Computed values

1. free-standing 2H-WSe2 monolayer with Lu at the W site: r²SCAN+rVV10 (remark: such values missed their lab check) (-2/-1) level relative to the valence band maximum 1.63 eV, (-2/-1) level's depth below the conduction band minimum 0.07 eV, ε(-1/-2) − E_vac -3.71 eV
2. diamond cubic elemental silicon, sulfur–germanium complex (S_Si–Ge_Si), net spin 0 μB at charge +2 and 1 μB at charge +1: r2SCAN meta-GGA (remark: this method missed its lab check) (+1/+2) level relative to the valence band maximum 0.21 eV, (+1/+2) level's depth below the conduction band minimum 0.56 eV
3. α-gallium mononitride, zinc–beryllium complex (Zn_Ga–Be_Ga), net spin 0 μB at charge 0 and 1 μB at charge -1: DD-r²SCAN (remark: one charge is never the lowest (negative U)) (-1/0) level relative to the valence band maximum 0.39 eV, (-1/0) level's depth below the conduction band minimum 3.30 eV
4. Al1 Ga3 P4 in P-43m, substitutional tantalum on the gallium site, an ordered alloy: G₀W₀@r²SCAN + r²SCAN relaxation energies (remark: spin-orbit coupling matters here, and is left out; less sure for a partly filled d or f shell; not converged with the cell's size; not checked against measurements) (+1/+2) level relative to the valence band maximum 0.62 eV
5. Mg1 O2 Zn1 in Pmc21, substitutional gold on the zinc site, an ordered alloy: G₀W₀@r²SCAN + r²SCAN relaxation energies (remark: spin-orbit coupling matters here, and is left out; less sure for a partly filled d or f shell; the host's gap may be too narrow; not converged with the cell's size; not checked against measurements) (-1/0) level relative to the valence band maximum 2.46 eV
6. h-boron nitride, antisite nitrogen on the boron sublattice, net spin 0 μB at charge +2 and 1 μB at charge +1: r2SCAN meta-GGA (remark: one charge would lose its carrier to a band; this method missed its lab check) (+1/+2) level relative to the valence band maximum -0.10 eV, (+1/+2) level's depth below the conduction band minimum 4.89 eV
7. alpha-quartz SiO2 in P3221, F on O's site next to Mg on Si's site, net spin 1 μB at charge 0 and 0 μB at charge -1: DD-r²SCAN (-1/0) level relative to the valence band maximum 3.72 eV, (-1/0) level's depth below the conduction band minimum 6.86 eV
8. hafnium dioxide (HfO2) in Pca21, substitutional strontium on the hafnium site, net spin 2 μB at charge +2 and 1 μB at charge +1, in a metastable form at charge +1: r2SCAN meta-GGA (remark: the same atoms are lower as another defect; one charge would lose its carrier to a band; the host itself traps this carrier about as well; this method missed its lab check) (+1/+2) level relative to the valence band maximum -0.03 eV, (+1/+2) level's depth below the conduction band minimum 4.97 eV